Calculated properties

r2SCAN+rVV10 with HSE06 band edges run on Pm-3m HoRh(110) on P63/m Si3N4(10-10) (remark: this method failed a lab check: a barrier's change between two metals on one substrate; 4f levels left out) finished: n-type SBH = 3.62 eV, p-type SBH = 2.17 eV